[r²SCAN] LiMg2O4 (space group Imma) (remark: doubtful): density of states within about 0.4 eV of the Fermi level = 0.136 states/eV per atom
[PET-OMAD-S (machine-learned potential)] tetragonal Li2CdSiTe4 (space group I-4, tetragonal): lowest optical phonon at the zone centre (negative if imaginary) = 38.98 cm⁻¹
[HSE06+D3(BJ)] cubic Li2CuAs (space group Fm-3m, cubic): calculated band gap = 0.00 eV
[LDA] monoclinic CuSb4AlTe8 (space group C2/m, monoclinic): volume = 28.0 Å³ per atom
[GGA-PBEsol] orthorhombic zinc germanium dinitride (space group Pna2_1, orthorhombic), +1.5% equibiaxial strain in (001): longest distance from Zn to its first shell of neighbours = 2.061 Å, strain normal to the (001) plane = -0.770 %
[GGA-PBEsol] rhombohedral Ga5Al2SbAs6 (space group R3m, rhombohedral), P = 4 GPa: lattice constant a = 3.983 Å, lattice constant c = 68.44 Å, density = 5.158 g/cm³, mean distance to the nearest neighbour = 2.424 Å, shortest distance from As to its first shell of neighbours = 2.411 Å, longest distance from As to its first shell of neighbours = 2.429 Å
[GGA-PBEsol] rutile germanium oxide (space group P4_2/mnm, tetragonal), uniaxially strained by -0.75% along [001]: mean transverse strain = 0.272 %
[PET-OMat-S (machine-learned potential)] monoclinic Cu2Tl2SSe3 (space group C2, monoclinic) (remark: without LO-TO splitting): highest zone-center phonon frequency = 272 cm⁻¹
[GGA-PBE] SrAl2SnO6 (space group R32): formation energy = -2.43 eV per atom
[MACE-MPA-0 (machine-learned potential)] tetragonal HfTiGe2O8 (space group I-42m, tetragonal): volume = 10.6 Å³ per atom
[LDA] orthorhombic CuZnAlAs2 (space group Pmmm, orthorhombic): formation energy = 0.16 eV per atom
[r²SCAN+rVV10] trigonal Ge2Ga2Te5 (space group P-3m1, trigonal), +2% equibiaxial strain in (0001): calculated band gap = 0.00 eV